First-principles data

## hexagonal SiC (P6₃mc), N_Si at the C-core 90° Shockley partial in the basal plane, 4H polytype, Burgers vector 1/3⟨1-100⟩, line along ⟨11-20⟩, glide plane (0001), core structure: glide set, with the single-period reconstruction, one defect per 12.3 Å of line
DFT-r2SCAN results
dNN(N) at the dislocation core, q = +1: 1.33 Å
net atomic charge of N at the dislocation core from Löwdin population analysis, charge state +1: -0.26 e
Hirshfeld moment on the N atom at the dislocation core (q = +1): 0.01 μ_B
core-centre distance of the minimum-energy site, charge +1: 1.7 Å
percentage excess in Voronoi volume, in the pristine core, at its preferred site in charge state +1: 2.1 %